First-principles data

Task: estimate the r2SCAN + SOC result for TbCuPb in P63mc (remark: The undoped crystal's own electrons and holes change the coefficient by 10 μV/K or more up to 10²⁰ per cm³ at 300 K, up to 10²⁰ at 600 K and up to 10²¹ at 900 K, and the second set's often at heavier doping and lower temperature too. Those values, of which some even have their sign reversed, hang on the overlap, and on giving electrons and holes the same relaxation time. r2SCAN can close a real gap. In the DFT code and without spin-orbit coupling, HSE06 gives these bands no gap).
Answer: undoped Seebeck coefficient (a, 300 K) -15 μV/K, undoped Seebeck coefficient (a, 600 K) -26 μV/K, undoped Seebeck coefficient (a, 900 K) -32 μV/K, undoped Seebeck coefficient (c, 300 K) -22 μV/K, undoped Seebeck coefficient (c, 600 K) -39 μV/K and undoped Seebeck coefficient (c, 900 K) -46 μV/K

Q: What does r2SCAN + SOC give for Cd2Sn2Sb3As in C2 (remark: The undoped crystal's own electrons and holes change the coefficient by 10 μV/K or more up to 10¹⁹ per cm³ at 300 K, up to 10¹⁹ at 600 K and up to 10²⁰ at 900 K, and the second set's often at heavier doping and lower temperature too. Those values, of which some even have their sign reversed, hang on the gap, and on giving electrons and holes the same relaxation time. r2SCAN usually makes a gap too narrow. HSE06 gives these bands a gap of 0.04 eV)?
A: The undoped Seebeck coefficient (third, 300 K) is -78 μV/K, the undoped Seebeck coefficient (third, 600 K) is -81 μV/K and the undoped Seebeck coefficient (third, 900 K) is -96 μV/K.